Calculated properties

optB88-vdW//rev-vdW-DF2 predicts that Al(CH$_{3}$)$_{2}$Cl on the Al/Ni-terminated (110) facet of NiAl after preadsorption of 3.7 Cp rings per nm² (A = 1.64 nm²) (remark: the same calculation in rev-vdW-DF2 missed its lab check on clean surfaces) has an adsorption energy E$_{ads}$ (negative = bound) of -0.85 eV.
optB88-vdW//rev-vdW-DF2 predicts that the Si$_{2}$Cl$_{6}$* → 2 SiCl$_{3}$* step on the Si-terminated CoSi$_{2}$(111) surface at a precoverage of 3.6 CO per nm² (A = 1.12 nm²) (remark: the same calculation in rev-vdW-DF2 missed its lab check on clean surfaces' barriers; only an estimate, as no saddle converged; the clean surface's value is doubtful) has an E$_{TS}$(covered) − E$_{TS}$(clean), both relative to the gas phase of -0.80 eV.
r2SCAN gives a Zn atom (bonded to 4 O; 3.38 Å from the defect) at an O vacancy (charge +2; the missing O was bonded to 2 Ga and 1 Zn; nearest metals Ga at 2.1 Å, Zn at 2.6 Å, Zn at 3.0 Å, Ga at 3.3 Å and Zn at 3.4 Å) in a-GaZnO (Ga:Zn = 1:5) (remark: such values missed their lab check; a learned potential made the glass) a ⁶⁷Zn quadrupole coupling constant (C_Q) of 22.8 MHz and an asymmetry η$_{Q}$ of the quadrupole coupling tensor of 0.81.
r2SCAN predicts that N substituting for C complexed with interstitial N in 4H-SiC (4H polytype, charge +1, Cs symmetry, atom: the defect's N nearest to C, with 1 C and 2 Si as neighbours) has an on-site IFC along the stiffest principal axis (rest of the lattice fixed) of 48.2 eV/Å², an on-site force constant along the intermediate principal axis (all other atoms fixed) of 47.6 eV/Å² and an on-site IFC (softest axis, other atoms fixed) of 5.92 eV/Å².
PBEsol on HSE06 geometries gives La on Zr's site next to Nb on Zr's site in monoclinic ZrO2 [P21/c] (charge +1, spin 1/2, about C1 symmetry, nucleus: La with 7 O at 2.31 to 2.43 Å, part of the defect, 4.39 Å from the atom with the most spin) (remark: a lower, rearranged state exists; the isotropic part lacks core polarization) a ¹³⁹La isotropic hyperfine coupling constant of 90.5 MHz and an anisotropic ¹³⁹La hyperfine coupling constant b (A∥ = a + 2b) of 44.1 MHz.
r²SCAN on HSE06 geometries predicts that Fe substituting for Ga complexed with Sn substituting for Ga in α-GaN (charge +1, spin 5/2, about Cs symmetry, nucleus: Ga with 4 N at 1.94 to 1.95 Å, 3.19 Å from the atom with the most spin, mean of 2 alike) (remark: the isotropic part lacks core polarization; in a test radical the isotropic part was over 25% off the all-electron value) has an A$_{iso}$(⁶⁹Ga) of 6.80 MHz and a ⁶⁹Ga anisotropic hyperfine parameter b (A∥ = a + 2b) of 1.03 MHz.
PBEsol ΔSCF on r²SCAN+rVV10 geometries gives a C atom (bonded to H and 2 C, and to Mo of the surface; C-C 1.46 to 1.47 Å, C-surface Mo 2.45 Å) of intact adsorbed (benzene)(1,3-cyclohexadiene)ruthenium on pristine Mo(110) (surface coverage 0.89 nm⁻²) (remark: not checked against measurements; partly dissociated, with a bond stretched by over 18%) a core-level C 1s binding-energy shift (relative to C bonded to H, 2 C and Ru in gaseous Ru(C6H6)(chd), a mean over 6 such atoms, after adding the adsorbate-free surface's work function) of -1.12 eV.
RPBE predicts that a threefold-coordinated Ge atom with one dangling bond and three Ge neighbours, near the interface between GeO$_{2}$ and Ge(001) (1.5 Å into the Ge from interface 2, total charge 0, reaction: Ge• + HCl → Ge-Cl + H) (remark: one path at one site in one model; the released atom ends up bonded, not free; an end point may not be fully relaxed; the path dips below its start; the reactants have a lower arrangement; not checked against measurements) has a reaction energy of -0.11 eV.
r²SCAN+rVV10 on rescaled rev-vdW-DF2 geometries predicts that atomic S on the Si-terminated hexagonal MoSi2(10-11) surface (sulfur coverage of 1.4 nm⁻², most stable position) (remark: the same calculation in rev-vdW-DF2 missed its lab check on pure metals) has an adsorption energy E$_{ad}$ of sulfur with μ_S = E(H$_{2}$S) − E(H$_{2}$) (gas-phase molecules, E$_{ad}$ < 0 exothermic) of -1.60 eV.
harmonic transition-state theory on rev-vdW-DF2 gives the reaction (Cp)* → CHCHCHCHCH* on Al-terminated Ni2Al3(10-11) (remark: this method missed its lab check on barriers) a log10 k$_{f}$(200 °C) in s⁻¹ of -3.3, a log10 k$_{f}$(300 °C) in s⁻¹ of -0.3, a log10 k$_{f}$(400 °C) in s⁻¹ of 1.7 and a log10 of the reverse rate coefficient in s⁻¹ at 300 °C of 1.1.
LAK on r²SCAN geometries predicts that a Ga atom (bonded to 5 O at 1.90 to 2.10 Å) in amorphous Ga-Zn oxide (Ga:Zn = 2:1) (defect-free, quenched sample 6) (remark: such values missed their lab check; a learned potential made the glass) has a ⁷¹Ga quadrupolar coupling constant C_Q of -6.7 MHz.
r2SCAN predicts that an O atom (neighbours Ga at 1.91 Å (which has 4 O), Ga at 2.12 Å (4 O), In at 2.15 Å (5 O), In at 2.57 Å (6 O); 2.4 Å from the defect) at an O vacancy (charge 0; the missing O was bonded to 2 In and 2 Ga; nearest metals In at 1.9 Å, Ga at 1.9 Å, Ga at 2.4 Å, In at 2.4 Å and In at 3.6 Å) in a-In–Ga–Zn–O with cation ratio In:Ga:Zn = 2:3:1 (remark: such values missed their lab check; a learned potential made the glass) has a ¹⁷O C_Q of 3.63 MHz and an asymmetry η$_{Q}$ of the quadrupole coupling tensor of 0.39.
TASK on r²SCAN geometries gives 3C-SiC (F-43m) with Ti on 3.12% of the C sites (1.5×10²¹ cm⁻³) (periodic array of neutral dopants, at the undoped r2SCAN lattice, site symmetry 3m, no spin-orbit coupling) (remark: not checked against measurements) a centroid of the Ti d resonance in the conduction band with respect to the VBM of 3.79 eV, an offset from the valence band maximum to the low-energy edge of the titanium d resonance in the conduction band of 2.83 eV, a high-energy edge of the titanium d level in the conduction band, measured from the top of the valence band of 5.86 eV, an electron occupancy of the resonant Ti d level in the CB of 0.0 % and a degree of localisation on Ti of the Ti d level in the conduction band of 40 %.
HSE06 on r²SCAN geometries gives a Ga atom (neighbours O at 1.75, 1.76 and 1.79 Å; nearest metal Ga at 2.95 Å; 2.86 Å from the defect) at an O vacancy (charge +2; the missing O was bonded to 2 Ga and 1 Zn; nearest metals Zn at 2.0 Å, Ga at 2.2 Å, Ga at 2.9 Å, Zn at 3.3 Å and Ga at 3.5 Å) in a-GaZnO (Ga:Zn = 1:1) (remark: such values missed their lab check; a learned potential made the glass) a ⁷¹Ga quadrupolar coupling constant C_Q of 63.7 MHz and an asymmetry η$_{Q}$ of the quadrupole coupling tensor of 0.34.
r²SCAN+rVV10 gives Si,C-codoped wurtzite Al$_{0.75}$Sc$_{0.25}$N with 4.17% of the cation sites occupied by Si and 4.17% of the anion sites by C (no applied stress, one quasirandom Al$_{34}$Sc$_{12}$Si$_{2}$C$_{2}$N$_{46}$ supercell, single-domain homogeneous reversal by way of the h-BN-type structure) (remark: this method missed its lab check; real films switch at far lower fields) an intrinsic coercive field for forward switching, from the steepest slope of the energy path of 17.1 MV/cm and an intrinsic coercive field from the maximum slope of the switching path, backward of 16.0 MV/cm.
RPBE at r²SCAN's lattice gives La substituting for Zr complexed with Si substituting for Hf in ZrHfO$_{4}$ [Pc] (polar orthorhombic phase, Hf and Zr in alternate (001) planes, charge -1, C1 symmetry, local vibrational mode: the 2nd highest of 3) (remark: its lab check passed, but had no case like this; may lie within the host's longitudinal optical band) a harmonic frequency ω of 805 1/cm.
HSE06 gives interstitial W in Bi3SbTe6 [R-3m] (an ordered alloy) (remark: a lower state may be missing; a charge may not be stable; this method missed its lab check on levels) a ZPL position for hole capture by a center of charge +2 of 0.46 eV, a Franck-Condon shift d$_{FC}$ for capture of a hole by a center of charge +2 of 0.53 eV, an avg. phonon energy (h⁺ capture at q = +2) of 10 meV, a Huang–Rhys factor (lower bound) for hole capture in the +2 charge state of 50.3 and a classical hole capture barrier (q = +2) of 0.00 eV.
transition-state theory with Eckart tunneling on ωB97M-V//ωB97X-D3(BJ) predicts that the gas-phase protolysis Si(CH3)2(N(CH3)2)(OCH3) + CH3OH → Si(CH3)(N(CH3)2)(OCH3)2 + CH4 (remark: this method missed its lab check on rates) has a log10 k$_{HPL}$ at 100 °C (k in cm³/molecule/s) of -39.0, a log10 k$_{HPL}$ at 200 °C (k in cm³/molecule/s) of -34.1, a log10 k$_{HPL}$ at 300 °C (k in cm³/molecule/s) of -30.9 and a log10 k$_{HPL}$ at 400 °C (k in cm³/molecule/s) of -28.6.
HSE06 predicts that Ta substituting for Ga in monoclinic Ga$_{2}$O$_{3}$ (charge +1, spin 1/2, on the Ga site with 6 O at a mean 2.00 Å, about Cs symmetry, nucleus: Ga with 4 O at 1.82 to 1.89 Å, 3.49 Å from the atom with the most spin, mean of 2 alike) (remark: sensitive to the k-mesh; rough, as it's sensitive to the k-mesh; the isotropic part lacks core polarization) has an A$_{iso}$(⁶⁹Ga) of 11.0 MHz and a ⁶⁹Ga anisotropic hyperfine parameter b (A∥ = a + 2b) of 0.58 MHz.
HSE06 on r²SCAN geometries gives an O atom (bonded to 1 In and 3 Zn; 3.71 Å from the defect) at interstitial H (charge +1; as a hydroxyl; nearest metals Zn at 2.2 Å, Zn at 2.4 Å, Zn at 2.4 Å, Zn at 2.7 Å and In at 2.7 Å) in amorphous In-Zn oxide (In:Zn = 1:5) (remark: such values missed their lab check; a learned potential made the glass; includes a lasting rearrangement of the glass) a ¹⁷O C_Q of 2.61 MHz.
HSE06 predicts that an O vacancy near the interface of ZrO$_{2}$/SiO$_{2}$ on the Si(001) substrate (a-ZrO$_{2}$ region, 1.8 Å from interface 3 (second interface of SiO$_{2}$ with ZrO$_{2}$), 3-fold coordinated to Zr) (remark: one site in one model) has a net spin magnetic moment in charge state +2 of 0.00 μB and a shortest Zr–Zr internuclear distance across the vacancy with defect charge q = +2 of 3.51 Å.
HISS gives Ge at a substitutional site complexed with Se at a substitutional site in diamond cubic Si [Fd$\bar{3}$m] (net spin moment: 1 μB for charge +1, 0 μB for charge 0) (remark: from an extrapolated curve; such barriers missed their lab check, and real ones can be far lower) a height of the crossing point above the initial-state minimum in the configuration coordinate diagram, electron capture at q = +1 of 0.70 eV.
PBEsol ΔSCF on r²SCAN+rVV10 geometries gives a surface Ti atom (bonded to 5 N, and to N of the adsorbate; 0.2 Å above the adsorbate-free surface's top heavy atom) beside the adsorbed product of the step SiH2(NHtBu)2 → SiH2(NHtBu)* + NHtBu* on bare TiN(100) (coverage 0.86 per nm²) (remark: its lab check passed, but had no case like this; the program warned about the relaxation's electronic state; its calibration, in a metal, may not carry over; the product may have lower forms) a Ti 2p3/2 BE (vs. E$_{F}$, one-point calibration to experiment) of 455.19 eV.
r2SCAN gives layered hexagonal (held flat) ZnO with Na on 16.7% of the cation sites and In on 16.7% of the cation sites (stress-free, one quasi-random Zn32Na8In8O48 cell) (remark: not checked against measurements) an energy above the wurtzite phase of 33.9 meV per formula unit.
r²SCAN on r²SCAN+rVV10 geometries gives one N2 molecule in GeS$_{2}$ glass (at the migration bottleneck of one glass model, centred 2.45 Å from the nearest atom before gas insertion, tightest contact 3.10 Å from guest N to host S) (remark: not checked against measurements; a learned potential made the glass; the top is approximate, as no saddle converged) an activation energy for permeation, from the gas phase to the top of the easiest path through the glass of 0.73 eV and a percolation barrier for diffusion through the glass, measured from the deepest site of 0.60 eV.
r²SCAN+rVV10 predicts that a gain peak (mostly the O-H stretch of hydrogen-bonded OH bonded to Si) in the infrared difference spectrum (after less before, reacting groups only, field normal to the surface, 20 cm-1 line width) of the step (O)2Hf(NEtMe)2* + H2O → (O)2Hf(NEtMe)(OH)* + HNEtMe (earlier: Hf(NEtMe)4 binds at O-H and loses NEtMe as HNEtMe, then the grafted group loses NEtMe as HNEtMe to another O-H) on SiO$_{2}$ (amorphous, surface OH: 4.1 nm⁻²) (simulation cell of 1.5 nm²) (remark: not checked against measurements; one small patch, and a learned potential made the glass; the product may have lower forms) has an infrared intensity per cell of a single line as high as the gain peak of 11 km/mol.
PBEsol on r²SCAN geometries gives Sb on Al's site in Ti2AlC [P63/mmc] (remark: not checked against measurements) a defect formation energy of dissolved Sb, chemical potentials fixed by bulk Sb and bulk Al of -0.97 eV.
HISS gives an As-vacancy defect near the interface of pseudomorphically strained In$_{0.5}$Al$_{0.5}$As on In$_{0.5}$Ga$_{0.5}$As(001) (6.6 Å into the In0.5Ga0.5As from interface 1, at a site bonded to 2 Ga + 2 In, Fermi level at the VBM of In0.5Ga0.5As, against grey As) (remark: one site in one model; not checked against measurements) a formation energy, charge state +3 of 2.54 eV, a formation energy, charge state +2 of 2.71 eV, a formation energy, charge state +1 of 2.31 eV, a formation energy, charge state 0 of 3.30 eV and a formation energy, charge state -2 of 5.67 eV.
G0W0@ωB97X-D3(BJ)//ωB97X-D3(BJ) gives gaseous InH2(OEt) (name: ethoxodihydridoindium) (remark: not checked against measurements) an ionisation energy of occupied level 8, counted from the highest, degenerate levels grouped of 16.1 eV, an ionisation energy of occupied level 9, counted from the highest, degenerate levels grouped of 19.9 eV, an ionisation energy of occupied level 10, counted from the highest, degenerate levels grouped of 23.5 eV, an ionisation energy of occupied level 11, counted from the highest, degenerate levels grouped of 24.8 eV, an ionisation energy of occupied level 12, counted from the highest, degenerate levels grouped of 24.9 eV and an ionisation energy of occupied level 13, counted from the highest, degenerate levels grouped of 29.7 eV.
BEEF-vdW on rev-vdW-DF2 geometries gives an ordered monolayer of the silanetriol C7H10O3Si (O-H* + R-Si(OH)3 → O-Si(OH)2R* + H2O, R = benzyl) on β-Si$_{3}$N$_{4}$(0001) with OH at 6.0 × 10¹⁴ cm⁻² and NH at 6.0 × 10¹⁴ cm⁻² (areal density 2 nm⁻², 1-molecule supercell) (remark: this kind of calculation missed its lab check; such changes were mostly too negative; the silanes aren't cross-linked) a Φ$_{coated}$ − Φ$_{uncoated}$ (step in E$_{vac}$ at zero band bending) of -0.78 eV.
HSE06 predicts that Sb substituting for Sn complexed with a Sn vacancy in rutile SnO$_{2}$ (charge -2, spin 1/2, about C1 symmetry, nucleus: Sn with 6 O at 1.94 to 2.10 Å, 4.73 Å from the atom with the most spin) (remark: not fully relaxed) has a Voronoi atomic spin population ρ of 0.000 electrons.
HSE06 gives Ru substituting for Ti in rutile TiO$_{2}$ [P4$_{2}$/mnm] (charge +2, spin 1, about C2 symmetry, nucleus: Ti with 6 O at 1.83 to 2.12 Å, 3.04 Å from the atom with the most spin, mean of 2 alike) (remark: not checked against measurements) a C$_{Q}$(⁴⁷Ti) of -16.6 MHz and an asymmetry of the EFG tensor of 0.88.